Computed values

With r2SCAN meta-GGA, we obtain for Rh2Si in contact with α-Ga2O3(11-20) an interfacial energy γ of 1.54 J/m².